Calculated properties

| Compound | Symmetry | Functional | Result |
|---|---|---|---|
| ZrTi$_3$As$_2$P$_2$ | P3m1, trigonal | r2SCAN meta-GGA | imaginary dielectric function ε$_2$ (interband only) at 3 eV 16; imaginary dielectric function ε$_2$ (interband only) at 5 eV 9.1 |
| Cu$_5$In | Cmmm, orthorhombic | r2SCAN meta-GGA | imaginary dielectric function ε$_2$ (interband only) at 3 eV 10; imaginary dielectric function ε$_2$ (interband only) at 5 eV 6.3 |
| Zr$_2$IrCu | Pmc2$_1$, orthorhombic | r2SCAN meta-GGA | imaginary dielectric function ε$_2$ (interband only) at 0.5 eV 91; imaginary dielectric function ε$_2$ (interband only) at 0.75 eV 47; imaginary dielectric function ε$_2$ (interband only) at 1 eV 37; imaginary dielectric function ε$_2$ (interband only) at 1.25 eV 30; imaginary dielectric function ε$_2$ (interband only) at 1.5 eV 28; imaginary dielectric function ε$_2$ (interband only) at 2 eV 22 |
| CaNi$_2$Al$_4$ | Pnma, orthorhombic | r2SCAN meta-GGA | imaginary dielectric function ε$_2$ (interband only) at 0.5 eV 109; imaginary dielectric function ε$_2$ (interband only) at 0.75 eV 73; imaginary dielectric function ε$_2$ (interband only) at 1 eV 45; imaginary dielectric function ε$_2$ (interband only) at 1.25 eV 30; imaginary dielectric function ε$_2$ (interband only) at 1.5 eV 21; imaginary dielectric function ε$_2$ (interband only) at 2 eV 10 |
| Y$_2$Ag$_2$Au | I4/mmm, tetragonal | r2SCAN meta-GGA | imaginary dielectric function ε$_2$ (interband only) at 3 eV 9.5; imaginary dielectric function ε$_2$ (interband only) at 5 eV 6.6 |
| Hf$_6$NS | R-3, rhombohedral | r2SCAN meta-GGA | imaginary dielectric function ε$_2$ (interband only) at 0.5 eV 33; imaginary dielectric function ε$_2$ (interband only) at 0.75 eV 36; imaginary dielectric function ε$_2$ (interband only) at 1 eV 28; imaginary dielectric function ε$_2$ (interband only) at 1.25 eV 30; imaginary dielectric function ε$_2$ (interband only) at 1.5 eV 25; imaginary dielectric function ε$_2$ (interband only) at 2 eV 19 |
| La$_2$IrCu$_2$ | C2/m, monoclinic | r2SCAN meta-GGA | imaginary dielectric function ε$_2$ (interband only) at 3 eV 15; imaginary dielectric function ε$_2$ (interband only) at 5 eV 6.1 |
| Pd9CuAl2 | P4/mmm | r2SCAN meta-GGA | imaginary dielectric function ε$_2$ (interband only) at 3 eV 11; imaginary dielectric function ε$_2$ (interband only) at 5 eV 6.1 |
| Y$_2$Pt$_2$Zn | Immm, orthorhombic | r2SCAN meta-GGA | imaginary dielectric function ε$_2$ (interband only) at 3 eV 6.8; imaginary dielectric function ε$_2$ (interband only) at 5 eV 7.9 |
| Sc$_4$PtCu$_3$ | P4/mmm, tetragonal | r2SCAN meta-GGA | imaginary dielectric function ε$_2$ (interband only) at 3 eV 5.9; imaginary dielectric function ε$_2$ (interband only) at 5 eV 10 |
| Mn$_5$As | Cmmm, orthorhombic | r2SCAN meta-GGA | imaginary dielectric function ε$_2$ (interband only) at 3 eV 14; imaginary dielectric function ε$_2$ (interband only) at 5 eV 9.3 |
| Li$_6$Mg$_3$Tl | P2$_1$/m, monoclinic | r2SCAN meta-GGA | imaginary dielectric function ε$_2$ (interband only) at 3 eV 3.8; imaginary dielectric function ε$_2$ (interband only) at 5 eV 1.4 |
| Sr$_2$Ga$_5$Ge$_3$ | P-4m2, tetragonal | r2SCAN meta-GGA | imaginary dielectric function ε$_2$ (interband only) at 3 eV 19; imaginary dielectric function ε$_2$ (interband only) at 5 eV 6.5 |
| Au$_4$InGe | C2/m, monoclinic | r2SCAN meta-GGA | imaginary dielectric function ε$_2$ (interband only) at 0.5 eV 109; imaginary dielectric function ε$_2$ (interband only) at 0.75 eV 68; imaginary dielectric function ε$_2$ (interband only) at 1 eV 48; imaginary dielectric function ε$_2$ (interband only) at 1.25 eV 45; imaginary dielectric function ε$_2$ (interband only) at 1.5 eV 34; imaginary dielectric function ε$_2$ (interband only) at 2 eV 21 |
| PrIrGe | Pnma, orthorhombic | r2SCAN meta-GGA | imaginary dielectric function ε$_2$ (interband only) at 0.5 eV 32; imaginary dielectric function ε$_2$ (interband only) at 0.75 eV 35; imaginary dielectric function ε$_2$ (interband only) at 1 eV 27; imaginary dielectric function ε$_2$ (interband only) at 1.25 eV 29; imaginary dielectric function ε$_2$ (interband only) at 1.5 eV 23; imaginary dielectric function ε$_2$ (interband only) at 2 eV 14 |
| EuFe2Si2 | I4/mmm | r2SCAN meta-GGA | imaginary dielectric function ε$_2$ (interband only) at 3 eV 12; imaginary dielectric function ε$_2$ (interband only) at 5 eV 8.1 |
| Mg$_2$RhAu | Fm-3m, cubic | r2SCAN meta-GGA | imaginary dielectric function ε$_2$ (interband only) at 0.5 eV 26; imaginary dielectric function ε$_2$ (interband only) at 0.75 eV 15; imaginary dielectric function ε$_2$ (interband only) at 1 eV 13; imaginary dielectric function ε$_2$ (interband only) at 1.25 eV 15; imaginary dielectric function ε$_2$ (interband only) at 1.5 eV 15; imaginary dielectric function ε$_2$ (interband only) at 2 eV 9.4 |
| ErPtAs | P63/mmc | r2SCAN meta-GGA | imaginary dielectric function ε$_2$ (interband only) at 3 eV 12; imaginary dielectric function ε$_2$ (interband only) at 5 eV 8.7 |
| PtAgZn2 | Pmmm | r2SCAN meta-GGA | imaginary dielectric function ε$_2$ (interband only) at 3 eV 7.8; imaginary dielectric function ε$_2$ (interband only) at 5 eV 6.9 |
| Ca3Ge2Si2 | C2/m | r2SCAN meta-GGA | imaginary dielectric function ε$_2$ (interband only) at 0.5 eV 24; imaginary dielectric function ε$_2$ (interband only) at 0.75 eV 27; imaginary dielectric function ε$_2$ (interband only) at 1 eV 17; imaginary dielectric function ε$_2$ (interband only) at 1.25 eV 12; imaginary dielectric function ε$_2$ (interband only) at 1.5 eV 13; imaginary dielectric function ε$_2$ (interband only) at 2 eV 12 |
| TiIrPdCu | F-43m, cubic | r2SCAN meta-GGA | imaginary dielectric function ε$_2$ (interband only) at 0.5 eV 86; imaginary dielectric function ε$_2$ (interband only) at 0.75 eV 67; imaginary dielectric function ε$_2$ (interband only) at 1 eV 56; imaginary dielectric function ε$_2$ (interband only) at 1.25 eV 45; imaginary dielectric function ε$_2$ (interband only) at 1.5 eV 30; imaginary dielectric function ε$_2$ (interband only) at 2 eV 20 |
| Ba$_2$AgAu$_3$As$_4$ | P-4m2, tetragonal | r2SCAN meta-GGA | imaginary dielectric function ε$_2$ (interband only) at 0.5 eV 38; imaginary dielectric function ε$_2$ (interband only) at 0.75 eV 27; imaginary dielectric function ε$_2$ (interband only) at 1 eV 23; imaginary dielectric function ε$_2$ (interband only) at 1.25 eV 15; imaginary dielectric function ε$_2$ (interband only) at 1.5 eV 10; imaginary dielectric function ε$_2$ (interband only) at 2 eV 10 |
| Hf$_2$TiAl$_3$ | P6$_3$/mmc, hexagonal | r2SCAN meta-GGA | imaginary dielectric function ε$_2$ (interband only) at 3 eV 15; imaginary dielectric function ε$_2$ (interband only) at 5 eV 7.4 |
| CaPd$_2$In | P6$_3$/mmc, hexagonal | r2SCAN meta-GGA | imaginary dielectric function ε$_2$ (interband only) at 3 eV 6.4; imaginary dielectric function ε$_2$ (interband only) at 5 eV 4.1 |